{"formula": "a free-standing (100) film of 6 cation layers cut from polar orthorhombic (Pca21) Hf0.5Zr0.5O2", "case": "polar axis c, Hf and Zr in alternate planes, 1×2 cell, bare, doped with 2 In for Hf and 1 O vacancy per 51 Å² cell, dopants in the outermost cation layer at the face with the lower vacuum level before doping", "xc": "one-shot HSE06 on r2SCAN+rVV10 orbitals and geometries", "remark": "not checked against measurements; the doped film is only metastable; the k-mesh can miss a band edge", "IE at the face with the higher vacuum level in the undoped film [eV]": 8.36, "ionisation energy at the face with the lower vacuum level before doping [eV]": 8.00, "EA at the face with the higher vacuum level prior to doping [eV]": 4.44, "EA of the face with the lower vacuum level before doping [eV]": 4.08, "calculated Eg (counting any surface states) [eV]": 3.9}